[PBE] InLiO (P4/mmm): formation energy = -1.11 eV atom⁻¹
[optB88-vdW] CaPb2Sn3O9 (P4mm, No. 99) (remark: doubtful: it includes the strain energy of another functional's geometry): formation energy = -1.84 eV atom⁻¹
[MACE-MPA-0 (machine-learned potential)] Mn2Ni4PbGa (R-3m, No. 166): formation energy = -0.09 eV atom⁻¹
[r2SCAN] PdNi3SiGe3 (Pm, No. 6) (remark: doubtful: it includes the strain energy of another functional's geometry): formation energy = -0.32 eV atom⁻¹
[AM05] Y2Sc2InN5 (R3m, No. 160): formation energy = -1.61 eV atom⁻¹
[PBE] ZrHf2SiO8 (Imm2) (remark: doubtful: it includes the strain energy of another functional's geometry): formation energy = -3.15 eV atom⁻¹
[LDA] ScIn2AlN4 (P3m1): formation energy = -0.97 eV atom⁻¹
[PBEsol] SbTaO4 (Pmn21, No. 31): formation energy = -2.13 eV atom⁻¹
[PBE] Ga6AlSb7 (Cm, No. 8): formation energy = -0.16 eV atom⁻¹
[PBE+D3(BJ)] WVS2Te2 (P-6m2, No. 187): formation energy = -0.56 eV atom⁻¹
[MACE-MPA-0 (machine-learned potential)] GaAl5N6 (P3m1, No. 156): formation energy = -1.30 eV atom⁻¹
[BLYP] Y2F3Cl3 (P-6m2) (remark: doubtful: it includes the strain energy of another functional's geometry): formation energy = -2.96 eV atom⁻¹
[PBEsol] MgZnO2 (C2/c): formation energy = -2.07 eV atom⁻¹
[revPBE] ordered W0.5Mo0.5O3 (Cmm2, No. 35) (remark: doubtful: it includes the strain energy of another functional's geometry): formation energy = -1.92 eV atom⁻¹
[rev-vdW-DF2] Ge4SSe3 (Cm): formation energy = -0.29 eV atom⁻¹
[r2SCAN] ordered Sn1.5Ge0.5C (P3m1, No. 156): formation energy = 0.67 eV atom⁻¹